## Pt₂Fe₃Rh₂Ir in Fmmm
MACE-MPA-0 (machine-learned potential) results
B_0: 229 GPa

## SnAl₂ZnN₄ in Pm
DFT (r2SCAN) results
B_0: 178 GPa

## Ir₄Ru₅Nb₃ in Pmmm
DFT (r2SCAN) results
B_0: 311 GPa

## B2 NiTi in Pm-3m, at 16 GPa
DFT (PBEsol) results
B_0: 239 GPa
observed: NiTi (B2, Pm-3m) at ambient pressure: bulk modulus = 140 GPa

## Ba2SnTe3 in P-3m1
hybrid DFT (HSE06) results
B_0: 32 GPa

## Zn₅Cd₂S₅Se₂ in R3m
Stillinger-Weber (force field) results
B_0: 78 GPa

## LiRhCo2C in P4/mmm
SevenNet-0 (machine-learned potential) results
B_0: 151 GPa

## ordered Cd₀.₂Hg₀.₄Zn₀.₄Te in R3m
Stillinger-Weber (force field) results
B_0: 47 GPa

## Cu₂SrGeSe₄ in I4̄2m
DFT (PBEsol) results
B_0: 49 GPa

## MnCrW₂ in Fm3̄m, on the lattice of Nb2CrMn
hybrid DFT (HSE06) results
B_0: 199 GPa

## CuSn2Sb3 in Cc
PET-OMat-S (machine-learned potential) results
B_0: 42 GPa

## CoGa₂S₄ (cobalt thiogallate) in P3̄m1
r2SCAN+rVV10 results
B_0: 47 GPa

## Co₂YSb₂ in I4/mmm
DFT (r2SCAN) results
B_0: 108 GPa

## ordered NbS₀.₅Se₁.₅ in P3m1
r2SCAN+D3(BJ) results
B_0: 49 GPa

## InPt₆Co in P4/mmm
DFT (PBEsol) results
remark: not the ground state
B_0: 244 GPa

## Ti4CuTe8 in F-43m
DFT (PBEsol) results
B_0: 52 GPa

## TaS₂ (tantalum disulphide) in R3m, at 6 GPa
r2SCAN+D3(BJ) results
B_0: 95 GPa

## Mo₂TaBC in Pmc2₁
DFT (PBEsol) results
B_0: 302 GPa

## IrMoTaMn in P4̄3m
DFT (PBEsol) results
B_0: 246 GPa

## Ag₂Au₆Mn in C2/m
PET-OMat-S (machine-learned potential) results
B_0: 118 GPa

## In₃Ga₃As₄Sb₂ in P3m1
PET-OMAD-S (machine-learned potential) results
B_0: 50 GPa

## In₂CuPd in P6̄m2
PET-OMat-S (machine-learned potential) results
B_0: 93 GPa

## IrKS₂ in R3̄m
hybrid DFT (HSE06) results
B_0: 78 GPa

## AlAgCo₂ in P4/mmm
EAM (force field) results
B_0: 140 GPa